Simulation summary

(0001) surface of wurtzite CoO bearing 5.7 bridging OH groups per square nanometre, representing cobalt native oxide, reaction O-[C4H12NSi]* + Hf(NMe2)4 → O-Hf(NMe2)3* + [C4H12NSi]NMe2 (Hf(NMe2)4 = tetrakis(dimethylamido)hafnium) at a full inhibitor layer of bis(dimethylamino)dimethylsilane (bound by SiMe2(NMe2)2 + H* → SiC4H12N* + C2H7N; 2.8 per nm²), 1.40 nm² supercell, gas pressure 10 Pa by transition-state theory on HSE06-D3(BJ)//r2SCAN+rVV10 (remark: not checked against measurements; from a constrained structure, not a true saddle; other bonds change too; the final products' energy is unknown; with estimated vibrations) => base-10 logarithm of the per-site net rate in s⁻¹ at 150 °C, assuming no competing reactions -57.2, base-10 logarithm of the per-site net rate in s⁻¹ at 250 °C, assuming no competing reactions -47.3, base-10 logarithm of the per-site net rate in s⁻¹ at 350 °C, assuming no competing reactions -40.5
amorphous Al2O3 with 7.2 OH/nm², reaction [C8H11O2Si]* + Mo(CO)6 → [C8H11O2Si]Mo(CO)5* + CO at a full inhibitor layer of trimethoxy(phenyl)silane (bound by SiPh(OMe)3 + H* → SiC8H11O2* + CH4O; 1.8 per nm²), 1.11 nm² supercell, gas pressure 10 Pa by transition-state theory on optB88-vdW//r2SCAN+rVV10 (remark: not checked against measurements; one patch of a glass that a learned potential made; the slab has a lower form; with estimated vibrations) => base-10 logarithm of the per-site net rate in s⁻¹ at 150 °C, assuming no competing reactions -6.9, base-10 logarithm of the per-site net rate in s⁻¹ at 250 °C, assuming no competing reactions -5.6, base-10 logarithm of the per-site net rate in s⁻¹ at 350 °C, assuming no competing reactions -4.6
clean TiN(100), reaction [CH3S]* + Mo(CO)6 → [CH3S]Mo(CO)5* + CO at a full inhibitor layer of methanethiol (bound by MeSH → CH3S* + ½ H2; 6.2 per nm²), less one molecule per cell,, 1.78 nm² supercell, gas pressure 10 Pa by transition-state theory on r2SCAN+rVV10 (remark: not checked against measurements; with estimated vibrations) => base-10 logarithm of the per-site net rate in s⁻¹ at 150 °C, assuming no competing reactions -14.9, base-10 logarithm of the per-site net rate in s⁻¹ at 250 °C, assuming no competing reactions -12.4, base-10 logarithm of the per-site net rate in s⁻¹ at 350 °C, assuming no competing reactions -10.7
amorphous HfO2 with 6.7 OH/nm², reaction [C4H9S]* + InMe3 → Me* + [C4H9S]InMe2 (InMe3 = trimethylindium) at a full inhibitor layer of butanethiol (bound by BuSH + OH* → C4H9S* + H2O; 3.3 per nm²), less one molecule per cell,, 1.19 nm² supercell, gas pressure 10 Pa by transition-state theory on ωB97M-V//r2SCAN+rVV10 (remark: not checked against measurements; no saddle was found; one patch of a glass that a learned potential made; the products lie above the transition state; with estimated vibrations) => base-10 logarithm of the per-site net rate in s⁻¹ at 150 °C, assuming no competing reactions -15.9, base-10 logarithm of the per-site net rate in s⁻¹ at 250 °C, assuming no competing reactions -11.8, base-10 logarithm of the per-site net rate in s⁻¹ at 350 °C, assuming no competing reactions -9.0
hydroxylated rutile SnO2(110) carrying 4.7 terminal OH per nm² and 4.7 bridging OH per nm², reaction O-H* + Ru(dmbd)(CO)3 → O-Ru(CO)3(dmbd·H)* (Ru(dmbd)(CO)3 = tricarbonyl(2,3-dimethylbutadiene)ruthenium), 1.29 nm² supercell, gas pressure 10 Pa by transition-state theory on rev-vdW-DF2//r2SCAN+rVV10 (remark: this method missed its lab check on sticking probabilities; other bonds change too; sensitive to the slab's thickness; the product can fall back, so it assumes a further step that takes 1 s; the saddle may be that of another motion; with estimated vibrations) => base-10 logarithm of the per-site net rate in s⁻¹ at 150 °C, assuming no competing reactions -13.4, base-10 logarithm of the per-site net rate in s⁻¹ at 250 °C, assuming no competing reactions -13.7, base-10 logarithm of the per-site net rate in s⁻¹ at 350 °C, assuming no competing reactions -13.9, base-10 logarithm of the per-site net rate in s⁻¹ at 450 °C, assuming no competing reactions -14.0
hydroxylated wurtzite ZnO(0001), with 5.6 bridging OH per nm², reaction SiMe3(NMe2) → SiMe3* + NMe2* (SiMe3(NMe2) = (dimethylamino)trimethylsilane), 1.08 nm² cell, gas at 10 Pa by transition-state theory on HSE06-D3(BJ)//r2SCAN+rVV10 (remark: r2SCAN+rVV10 missed its lab check on sticking probabilities; a lower path may exist; an unconfirmed saddle; includes a rearrangement of the surface; other bonds change too; the polar slab has an unscreened field; the product can fall back, so it assumes a further step that takes 1 s; the saddle may be that of another motion; with estimated vibrations) => base-10 logarithm of the per-site net rate in s⁻¹ at 150 °C, assuming no competing reactions -0.3, base-10 logarithm of the per-site net rate in s⁻¹ at 250 °C, assuming no competing reactions -0.9, base-10 logarithm of the per-site net rate in s⁻¹ at 350 °C, assuming no competing reactions -1.3
clean (0001) facet of Ru, reaction Ru(acac)3 → Ru(acac)2* + acac* (Ru(acac)3 = tris(acetylacetonato)ruthenium) at a full inhibitor layer of (dimethylamino)trimethylsilane (bound by SiMe3(NMe2) → SiC5H14N* + ½ H2; 1.9 per nm²), less one molecule per cell,, 1.57 nm² supercell, gas pressure 10 Pa by transition-state theory on rev-vdW-DF2//r2SCAN+rVV10 (remark: not checked against measurements; the product can fall back, so it assumes a further step that takes 1 s; with estimated vibrations) => base-10 logarithm of the per-site net rate in s⁻¹ at 150 °C, assuming no competing reactions -1.8, base-10 logarithm of the per-site net rate in s⁻¹ at 250 °C, assuming no competing reactions -2.9, base-10 logarithm of the per-site net rate in s⁻¹ at 350 °C, assuming no competing reactions -4.3
amorphous SiO2 with 4.1 OH per nm², reaction O-[C3H9Si]* + Si(NCO)4 → O-Si(NCO)3* + [C3H9Si]NCO at a full inhibitor layer of (dimethylamino)trimethylsilane (bound by SiMe3(NMe2) + H* → SiC3H9* + C2H7N; 2.8 per nm²), 1.45 nm² cell, gas at 10 Pa by transition-state theory on ωB97M-V//r2SCAN+rVV10 (remark: not checked against measurements; an unconfirmed saddle; one patch of a glass that a learned potential made; the separated products may be too high; the slab has a lower form; with estimated vibrations) => base-10 logarithm of the per-site net rate in s⁻¹ at 150 °C, assuming no competing reactions -22.6, base-10 logarithm of the per-site net rate in s⁻¹ at 250 °C, assuming no competing reactions -19.0, base-10 logarithm of the per-site net rate in s⁻¹ at 350 °C, assuming no competing reactions -16.6
clean (111) facet of Cu, reaction SiMe2Cl2 → SiMe2Cl* + Cl* (SiMe2Cl2 = dichlorodimethylsilane), 0.88 nm² supercell, gas pressure 10 Pa by transition-state theory on rev-vdW-DF2//r2SCAN+rVV10 (remark: this method missed its lab check on sticking probabilities; the product can fall back, so it assumes a further step that takes 1 s) => base-10 logarithm of the per-site net rate in s⁻¹ at 150 °C, assuming no competing reactions -6.5, base-10 logarithm of the per-site net rate in s⁻¹ at 250 °C, assuming no competing reactions -6.1, base-10 logarithm of the per-site net rate in s⁻¹ at 350 °C, assuming no competing reactions -7.0, base-10 logarithm of the per-site net rate in s⁻¹ at 450 °C, assuming no competing reactions -7.7
clean c-TaN(100), distorted, reaction Ru(EtCp)2 → C14H17Ru* + H* (by C-H scission, with the H going to the surface's N; Ru(EtCp)2 = bis(ethylcyclopentadienyl)ruthenium), 1.54 nm² supercell, gas pressure 10 Pa by transition-state theory on optB88-vdW//r2SCAN+rVV10 (remark: r2SCAN+rVV10 missed its lab check on sticking probabilities; a structure isn't fully relaxed; its electronic state is in doubt; the ideal slab's distortion is peculiar to this cell; the product can fall back, so it assumes a further step that takes 1 s; with estimated vibrations) => base-10 logarithm of the per-site net rate in s⁻¹ at 150 °C, assuming no competing reactions -12.6, base-10 logarithm of the per-site net rate in s⁻¹ at 250 °C, assuming no competing reactions -12.8, base-10 logarithm of the per-site net rate in s⁻¹ at 350 °C, assuming no competing reactions -12.9, base-10 logarithm of the per-site net rate in s⁻¹ at 450 °C, assuming no competing reactions -12.9
bare Co(0001), reaction [C4H9O3P]H* + MoCl5 → [C4H9O3P]MoCl4* + HCl at a full inhibitor layer of butylphosphonic acid (bound by BuPO3H2 → PC4H10O3* + ½ H2; 5.4 per nm²), 1.47 nm² cell, gas at 10 Pa by transition-state theory on r2SCAN+rVV10 (remark: not checked against measurements; from a constrained structure, not a true saddle; the adsorbed precursor is ionized, so this holds only at about one per cell; the final products' energy is unknown; with estimated vibrations) => base-10 logarithm of the per-site net rate in s⁻¹ at 250 °C, assuming no competing reactions -33.0, base-10 logarithm of the per-site net rate in s⁻¹ at 400 °C, assuming no competing reactions -25.8, base-10 logarithm of the per-site net rate in s⁻¹ at 550 °C, assuming no competing reactions -21.3
amorphous Si3N4 with 4.3 NH2 and 4.3 NH per nm², reaction N-H* + MoO2Cl2 → N-MoO2Cl* + HCl at a full inhibitor layer of octylphosphonic acid (bound by OctPO3H2 + NH2* → PC8H18O3* + NH3; 4.3 per nm²), 1.16 nm² cell, gas at 10 Pa by transition-state theory on r2SCAN+rVV10 (remark: not checked against measurements; from a constrained structure, not a true saddle; its edge-sharing tetrahedra may be unusually reactive; one patch of a glass that a learned potential made; other bonds change too; the slab has a lower form; the true top may be higher; with estimated vibrations) => base-10 logarithm of the per-site net rate in s⁻¹ at 250 °C, assuming no competing reactions -12.7, base-10 logarithm of the per-site net rate in s⁻¹ at 400 °C, assuming no competing reactions -9.9, base-10 logarithm of the per-site net rate in s⁻¹ at 550 °C, assuming no competing reactions -8.1
native-oxide model for ruthenium consisting of a disordered RuO2 layer on Ru(0001) with 3.8 OH per square nanometre, reaction C4H12NOSi* + H2 → C4H13NOSi + H* at a full inhibitor layer of bis(dimethylamino)dimethylsilane (bound by SiMe2(NMe2)2 + H* → SiC4H12N* + C2H7N; 1.9 per nm²), 1.57 nm² supercell, gas pressure 10 Pa by transition-state theory on rev-vdW-DF2//r2SCAN+rVV10 (remark: r2SCAN+rVV10 missed its lab check on layers' densities and losses; its electronic state is in doubt; one patch of a glass that a learned potential made; the loss may only thin the layer; the reference surface relaxed to a lower form; the surface rearranged as it relaxed) => base-10 logarithm of the per-site net rate in s⁻¹ at 150 °C, assuming no competing reactions -0.5, base-10 logarithm of the per-site net rate in s⁻¹ at 250 °C, assuming no competing reactions 0.7, base-10 logarithm of the per-site net rate in s⁻¹ at 350 °C, assuming no competing reactions 1.2, base-10 logarithm of the per-site net rate in s⁻¹ at 450 °C, assuming no competing reactions 1.6
W(110), with half a layer of O in threefold hollows (2×1), reaction [C4H9S]* + Hf(NMe2)4 → NMe2* + [C4H9S]Hf(NMe2)3 (Hf(NMe2)4 = tetrakis(dimethylamido)hafnium) at a full inhibitor layer of butanethiol (bound by BuSH → C4H9S* + ½ H2; 5.3 per nm²), less one molecule per cell,, 1.70 nm² cell, gas at 10 Pa by transition-state theory on rev-vdW-DF2//r2SCAN+rVV10 (remark: not checked against measurements; from a constrained structure, not a true saddle; the final products' energy is unknown; the reference layer relaxed to a lower form; with estimated vibrations) => base-10 logarithm of the per-site net rate in s⁻¹ at 150 °C, assuming no competing reactions -42.7, base-10 logarithm of the per-site net rate in s⁻¹ at 250 °C, assuming no competing reactions -35.9, base-10 logarithm of the per-site net rate in s⁻¹ at 350 °C, assuming no competing reactions -31.2
native oxide of molybdenum, modeled as amorphous MoO3 with 4.1 OH per nm², reaction Ru(PhEt)(Et-chd) → Ru(PhEt)* + Et-chd (Ru(PhEt)(Et-chd) = (1-ethyl-1,4-cyclohexadiene)(ethylbenzene)ruthenium), 1.46 nm² supercell, gas pressure 10 Pa by transition-state theory on optB88-vdW//r2SCAN+rVV10 (remark: r2SCAN+rVV10 missed its lab check on sticking probabilities; a lower path may exist; an upper limit; from a constrained structure, not a true saddle; its electronic state is in doubt; one patch of a glass that a learned potential made; with estimated vibrations) => base-10 logarithm of the per-site net rate in s⁻¹ at 150 °C, assuming no competing reactions 0.8, base-10 logarithm of the per-site net rate in s⁻¹ at 250 °C, assuming no competing reactions 3.1, base-10 logarithm of the per-site net rate in s⁻¹ at 350 °C, assuming no competing reactions 4.0, base-10 logarithm of the per-site net rate in s⁻¹ at 450 °C, assuming no competing reactions 4.0
bare Ge(100) slab with buckled Ge–Ge dimers in p(2×2) periodicity, reaction Si2H6 → SiH2(SiH3)* + H*, 1.28 nm² supercell, gas pressure 10 Pa by transition-state theory on rev-vdW-DF2//r2SCAN+rVV10 (remark: this method missed its lab check on sticking probabilities; a lower path may exist; the product can fall back, so it assumes a further step that takes 1 s; the product may have a lower form) => base-10 logarithm of the per-site net rate in s⁻¹ at 150 °C, assuming no competing reactions -0.8, base-10 logarithm of the per-site net rate in s⁻¹ at 250 °C, assuming no competing reactions -1.4, base-10 logarithm of the per-site net rate in s⁻¹ at 350 °C, assuming no competing reactions -3.0, base-10 logarithm of the per-site net rate in s⁻¹ at 450 °C, assuming no competing reactions -4.2
hydroxylated ZrO2(-111) in the monoclinic phase, with 4.5 bridging OH/nm², reaction O-H* + MoCl5 → O-MoCl4* + HCl at a full inhibitor layer of butanal (bound by butanal + H* → C4H9O*; 3.0 per nm²), less one molecule per cell,, 1.33 nm² supercell, gas pressure 10 Pa by transition-state theory on optB88-vdW//r2SCAN+rVV10 (remark: not checked against measurements; with estimated vibrations) => base-10 logarithm of the per-site net rate in s⁻¹ at 250 °C, assuming no competing reactions 4.1, base-10 logarithm of the per-site net rate in s⁻¹ at 400 °C, assuming no competing reactions 4.1, base-10 logarithm of the per-site net rate in s⁻¹ at 550 °C, assuming no competing reactions 4.0
model native oxide of W: a-WO3, 4.1 OH nm⁻², reaction O-H* + Mo(MeCp)(CO)2(NO) → O-Mo(CO)2(NO)* + MeCpH (Mo(MeCp)(CO)2(NO) = dicarbonyl(methylcyclopentadienyl)(nitrosyl)molybdenum), 1.46 nm² supercell, gas pressure 10 Pa by transition-state theory on rev-vdW-DF2//r2SCAN+rVV10 (remark: this method missed its lab check on sticking probabilities; a lower path may exist; one patch of a glass that a learned potential made) => base-10 logarithm of the per-site net rate in s⁻¹ at 150 °C, assuming no competing reactions -2.2, base-10 logarithm of the per-site net rate in s⁻¹ at 250 °C, assuming no competing reactions -2.1, base-10 logarithm of the per-site net rate in s⁻¹ at 350 °C, assuming no competing reactions -2.0, base-10 logarithm of the per-site net rate in s⁻¹ at 450 °C, assuming no competing reactions -1.8
O-precovered Mo(110) (θ = 0.5 ML, threefold hollows, 2×1 structure), reaction Ru(tmm)(CO)3 → RuC6H6O2* + CO* (Ru(tmm)(CO)3 = tricarbonyl(trimethylenemethane)ruthenium) at a full inhibitor layer of aniline (bound by aniline → C6H6N* + ½ H2; 3.9 per nm²), 1.82 nm² supercell, gas pressure 10 Pa by transition-state theory on optB88-vdW//r2SCAN+rVV10 (remark: not checked against measurements; a higher saddle may lie on the way; from a constrained structure, not a true saddle; the inhibitors move aside, over an unknown barrier; the product can fall back, so it assumes a further step that takes 1 s; with estimated vibrations) => base-10 logarithm of the per-site net rate in s⁻¹ at 150 °C, assuming no competing reactions -34.8, base-10 logarithm of the per-site net rate in s⁻¹ at 250 °C, assuming no competing reactions -31.1, base-10 logarithm of the per-site net rate in s⁻¹ at 350 °C, assuming no competing reactions -28.5
clean (111) face of CoSi2 exposing a Si-Co-Si triple layer, reaction Hf(NMe2)4 → C8H23HfN4* + H* (by C-H scission; Hf(NMe2)4 = tetrakis(dimethylamido)hafnium), 1.10 nm² supercell, gas pressure 10 Pa by transition-state theory on rev-vdW-DF2//r2SCAN+rVV10 (remark: this method missed its lab check on sticking probabilities; assumes that the H is carried off) => base-10 logarithm of the per-site net rate in s⁻¹ at 150 °C, assuming no competing reactions -0.5
amorphous Ta2O5 with 4.7 OH/nm², reaction MoCl5 → MoCl4* + Cl* at a full inhibitor layer of butanethiol (bound by BuSH + OH* → C4H9S* + H2O; 3.1 per nm²), less one molecule per cell,, 1.27 nm² supercell, gas pressure 10 Pa by transition-state theory on HSE06-D3(BJ)//r2SCAN+rVV10 (remark: not checked against measurements; from a constrained structure, not a true saddle; in the adsorbed product the ligand only bridges to the surface; no saddle was found; one patch of a glass that a learned potential made; other bonds change too; the inhibitors move aside, over an unknown barrier; the product can fall back, so it assumes a further step that takes 1 s; the slab has a lower form; with estimated vibrations) => base-10 logarithm of the per-site net rate in s⁻¹ at 400 °C, assuming no competing reactions 3.4, base-10 logarithm of the per-site net rate in s⁻¹ at 550 °C, assuming no competing reactions 0.4